First-principles data

| formula | space group | method | result |
|---|---|---|---|
| Ag3 Au1 Sr2 | Cm | r²SCAN | electrons per atom (filled shells, Ag 4d) 9.9; band centre from the Fermi level (filled shells, Ag 4d) -4.95 eV; electrons per atom (filled shells, Au 5d) 9.8; band centre from the Fermi level (filled shells, Au 5d) -4.49 eV |
| Au3 Ca2 Ga4 Ge1 | P-4m2 | r²SCAN | resistivity times mean free path along worst axis 22.1 ×10⁻¹⁶ Ω m² |